Calculated properties

Within r²SCAN+rVV10, K2TiTeO6 (space group P-31c) is found to have a net magnetic moment of 0.00 μB per atom. Within r²SCAN+U, Cs2Cu3NiF10 (space group P-1, no. 2) is found to have a net magnetic moment of 0.06 μB per atom.